Computed values

[r2SCAN+rVV10] CaSnCl4 (C2/m, No. 12): shortest center-to-vertex distance in the Ca coordination polyhedron = 2.736 Å, longest Ca–X distance (X = first-shell neighbor) = 2.756 Å
[r²SCAN] Ca3TaO6 (C2/m): shortest center-to-vertex distance in the Ca coordination polyhedron = 2.280 Å, longest Ca–X distance (X = first-shell neighbor) = 2.404 Å